DFT results

gas-phase reaction B(OMe)3 → BH(OMe)2 + HCHO by ωB97M(2)//PBE0-D3(BJ) (remark: not checked against measurements) -> activation enthalpy at 298 K (one step) 314.2 kJ/mol
gas-phase reaction between IrF6 and atomic H yielding IrF5 and HF by abstraction by ωB97M-V//ωB97X-D3(BJ) (remark: this method missed its lab check on activation energies; spin-contaminated; part of the path wasn't followed, so the barrier may be higher; strong spin-orbit coupling is left out) -> activation enthalpy at 298 K (from separated reactants, triplet path) 1.3 kJ/mol
the gas-phase reaction AlCl2(NiPr2) → AlCl2(NHiPr) + propene by CCSD(T)//PBE0-D3(BJ) (remark: not checked against measurements) -> activation enthalpy at 298 K (one step) 295.1 kJ/mol
gas-phase reaction SnCl3(NHEt) → SnHCl3 + HN=CHMe by PBE0-D3(BJ) (remark: not checked against measurements) -> activation enthalpy at 298 K (one step) 217.6 kJ/mol, activation entropy at 298 K and 1 bar (one step) -4 J/(mol K)
the gas-phase reaction WF6 + H2O → WF5(OH) + HF by ωB97M(2)//PBE0-D3(BJ) (remark: not checked against measurements; the barrier from the reactants' complex may be much higher) -> activation enthalpy at 298 K (one step, from separated reactants) 72.2 kJ/mol
the gas-phase ligand exchange Pt(acac)2 + Zn(C2H5)2 → Pt(C2H5)(acac) + Zn(C2H5)(acac), acac: acetylacetonate by PW6B95-D3(BJ)//ωB97X-D3(BJ) (remark: not checked against measurements) -> activation enthalpy at 298 K (from separated reactants, singlet path) 77.1 kJ/mol
gas-phase reaction SiF3(NHiPr) → SiHF3 + HN=CMe2 by ωB97M-V//PBE0-D3(BJ) (remark: not checked against measurements) -> activation enthalpy at 298 K (one step) 283.9 kJ/mol, Gibbs energy of activation at 298 K and 1 bar (one step) 288 kJ/mol, Gibbs energy of activation at 500 K and 1 bar (one step) 290 kJ/mol, Gibbs energy of activation at 700 K and 1 bar (one step) 293 kJ/mol
the gas-phase reaction Hf(OMe)3(OiPr) → Hf(OH)(OMe)3 + propene by PBE0-D3(BJ) (remark: not checked against measurements) -> activation enthalpy at 298 K (one step) 260.7 kJ/mol, activation entropy at 298 K and 1 bar (one step) 3 J/(mol K)
gas-phase reaction ZnMe(O2CH) → ZnHMe + CO2 by ωB97M-V//PBE0-D3(BJ) (remark: not checked against measurements) -> activation enthalpy at 298 K (one step) 143.3 kJ/mol, Gibbs energy of activation at 298 K and 1 bar (one step) 142 kJ/mol, Gibbs energy of activation at 500 K and 1 bar (one step) 141 kJ/mol, Gibbs energy of activation at 700 K and 1 bar (one step) 141 kJ/mol
the gas-phase reaction InEt2(hmds) → InHEt(hmds) + C2H4, hmds: bis(trimethylsilyl)amido by PBE0-D3(BJ) (remark: not checked against measurements) -> activation enthalpy at 298 K (one step) 174.6 kJ/mol, activation entropy at 298 K and 1 bar (one step) -14 J/(mol K)
gas-phase reaction Rh(EtCp)(cod) → Rh(CH3)(cod) + cyclo[C(CH2)CHCHCHCH], cod: 1,5-cyclooctadiene by CCSD(T)//PBE0-D3(BJ) (remark: the same calculation in ωB97M-V missed its lab check on main-group barriers; the saddle lies below the separated products; a bond opens before this saddle, over an unknown barrier) -> activation enthalpy at 298 K (one step) 281.1 kJ/mol
gas-phase reaction InMe2(dmp) + H2O → InMe2(OH) + NMe2Pr, dmp: 3-dimethylaminopropyl by ωB97M-V//PBE0-D3(BJ) (remark: not checked against measurements; the barrier from the reactants' complex may be much higher) -> activation enthalpy at 298 K (one step, from separated reactants) 73.9 kJ/mol, Gibbs energy of activation at 298 K and 1 bar (one step, from separated reactants) 120 kJ/mol, Gibbs energy of activation at 500 K and 1 bar (one step, from separated reactants) 152 kJ/mol, Gibbs energy of activation at 700 K and 1 bar (one step, from separated reactants) 183 kJ/mol
gas-phase reaction GeBr4 + H2S → GeBr3(SH) + HBr by ωB97M-V//PBE0-D3(BJ) (remark: not checked against measurements; the barrier from the reactants' complex may be much higher) -> activation enthalpy at 298 K (one step, from separated reactants) 134.4 kJ/mol, Gibbs energy of activation at 298 K and 1 bar (one step, from separated reactants) 175 kJ/mol, Gibbs energy of activation at 500 K and 1 bar (one step, from separated reactants) 203 kJ/mol, Gibbs energy of activation at 700 K and 1 bar (one step, from separated reactants) 231 kJ/mol
the gas-phase reaction MoO2Br2 + cyclo[NHSiH2NHSiH2] → MoO(cyclo[NSiH2NHSiH2])(OH)Br2, second reactant: a molecular model of a silazane ring of two Si; surface modeled: silicon nitride by PBE0-D3(BJ)//ωB97X-D3(BJ) (remark: not checked against measurements; a structure keeps a stray imaginary mode) -> activation enthalpy at 298 K (from separated reactants, singlet path) 82.0 kJ/mol
the gas-phase silylation CrO2Cl2 + Si2H6 → CrO2(SiH3)Cl + SiH3Cl by PBE0-D3(BJ)//ωB97X-D3(BJ) (remark: not checked against measurements) -> activation enthalpy at 298 K (from separated reactants, singlet path) 133.0 kJ/mol
gas-phase reaction Al(N(CH3)2)2(CH3) → AlH(N(CH3)2)(CH3) + CH3NCH2 by r2SCAN-D4//PBE0-D3(BJ) (remark: the same calculation in ωB97M-V missed its lab check on main-group barriers; the saddle lies below the separated products) -> activation enthalpy at 298 K (one step) 159.1 kJ/mol
gas-phase reaction Rh(EtCp)(chd) + H2 → RhH(chd) + EtCpH, chd: 1,3-cyclohexadiene by r2SCAN-D4//PBE0-D3(BJ) (remark: not checked against measurements; the saddle lies below the separated products; oxidative addition wasn't searched) -> activation enthalpy at 298 K (one step, from separated reactants) 164.1 kJ/mol
gas-phase reaction AsH2(tBu) + HF → AsH(tBu)F + H2 by r2SCAN-D4//PBE0-D3(BJ) (remark: not checked against measurements; the barrier from the reactants' complex may be much higher) -> activation enthalpy at 298 K (one step, from separated reactants) 182.4 kJ/mol
gas-phase reaction Zr(iBu)Cl3 → ZrHCl3 + Me2C=CH2 by ωB97M-V//PBE0-D3(BJ) (remark: not checked against measurements; the saddle lies below the separated products) -> activation enthalpy at 298 K (one step) 96.4 kJ/mol, Gibbs energy of activation at 298 K and 1 bar (one step) 99 kJ/mol, Gibbs energy of activation at 500 K and 1 bar (one step) 99 kJ/mol, Gibbs energy of activation at 700 K and 1 bar (one step) 100 kJ/mol
the gas-phase reaction RuCp(allyl)(CO) + H2 → RuCpH(CO) + propene by CCSD(T)//PBE0-D3(BJ) (remark: not checked against measurements; oxidative addition wasn't searched) -> activation enthalpy at 298 K (one step, from separated reactants) 202.7 kJ/mol
the gas-phase oxygen transfer WO2Cl2 + CO → WOCl2 + CO2 by PBE0-D3(BJ)//ωB97X-D3(BJ) (remark: the same calculation in ωB97M-V missed its lab check on activation energies; strong spin-orbit coupling is left out) -> activation enthalpy at 298 K (from separated reactants, triplet path) 272.2 kJ/mol
the gas-phase reaction Al(CH3)2Cl → Al(CH2)Cl + CH4 by r2SCAN+rVV10//PBE0-D3(BJ) (remark: the same calculation in ωB97M-V missed its lab check on main-group barriers) -> activation enthalpy at 298 K (one step) 317.0 kJ/mol
the gas-phase reaction Nb(OMe)5 + NH3 → Nb(NH2)(OMe)4 + MeOH by PBE0-D3(BJ) (remark: not checked against measurements; the saddle lies below the separated products; the barrier from the reactants' complex may be much higher) -> activation enthalpy at 298 K (one step, from separated reactants) 8.0 kJ/mol, activation entropy at 298 K and 1 bar (one step, from separated reactants) -167 J/(mol K)
gas-phase silylation reaction TaCl5 + SiH2Cl2 → Ta(SiHCl2)Cl4 + HCl by PW6B95-D3(BJ)//ωB97X-D3(BJ) (remark: not checked against measurements) -> activation enthalpy at 298 K (from separated reactants, singlet path) 140.5 kJ/mol
the gas-phase reaction ZnH(OEt) → ZnH(OH) + C2H4 by CCSD(T)//PBE0-D3(BJ) (remark: not checked against measurements) -> activation enthalpy at 298 K (one step) 255.5 kJ/mol
exchange reaction SiH2Cl2(g) + SiH2I2(g) → SiHCl2I(g) + SiH3I(g) by PW6B95-D3(BJ)//ωB97X-D3(BJ) (remark: not checked against measurements) -> activation enthalpy at 298 K (from separated reactants, singlet path) 157.6 kJ/mol
exchange reaction SiBr4(g) + AlCl3(g) → SiBr3Cl(g) + AlBrCl2(g) by PW6B95-D3(BJ)//ωB97X-D3(BJ) (remark: not checked against measurements) -> activation enthalpy at 298 K (from separated reactants, singlet path) 47.5 kJ/mol
gas-phase silylation Si(CH3)3(N(CH3)2) + Si2H6 → CH3N(CH3)Si(CH3)2SiH3 + SiH3CH3 by r2SCAN-D4//ωB97X-D3(BJ) (remark: not checked against measurements) -> activation enthalpy at 298 K (from separated reactants, singlet path) 321.7 kJ/mol
the gas-phase reaction Ti(NHMe)(OMe)3 → TiH(OMe)3 + HN=CH2 by CCSD(T)//PBE0-D3(BJ) (remark: not checked against measurements; the saddle lies below the separated products) -> activation enthalpy at 298 K (one step) 183.8 kJ/mol
the gas-phase protolysis Ir(EtCp)(chd) + HCl → Ir(chd)Cl + EtCpH, EtCpH: 1-ethylcyclopentadiene, chd: 1,3-cyclohexadiene by PW6B95-D3(BJ)//ωB97X-D3(BJ) (remark: the same calculation in ωB97M-V missed its lab check on activation energies) -> activation enthalpy at 298 K (from separated reactants, singlet path) 107.5 kJ/mol
gas-phase reaction CoCl2(tmeda) + H2 → CoHCl(tmeda) + HCl, tmeda: tetramethylethylenediamine by ωB97M-V (remark: not checked against measurements; the saddle lies below the separated products; oxidative addition wasn't searched) -> activation enthalpy at 298 K (one step, from separated reactants) 123.7 kJ/mol, Gibbs energy of activation at 298 K and 1 bar (one step, from separated reactants) 158 kJ/mol, Gibbs energy of activation at 500 K and 1 bar (one step, from separated reactants) 182 kJ/mol, Gibbs energy of activation at 700 K and 1 bar (one step, from separated reactants) 207 kJ/mol, activation entropy at 298 K and 1 bar (one step, from separated reactants) -115 J/(mol K)
gas-phase reaction HfCl4 + Si(OH)(CH3)(OSiH3)2 → Hf(OSi(CH3)(OSiH3)2)Cl3 + HCl, second reactant: a molecular model of a silanol beside a methyl; surface modeled: a low-k organosilicate by PBE0-D3(BJ)//ωB97X-D3(BJ) (remark: not checked against measurements; the saddle lies below the separated products; another of the model's groups binds in the highest saddle, which may lie too low) -> activation enthalpy at 298 K (from separated reactants, singlet path) -30.5 kJ/mol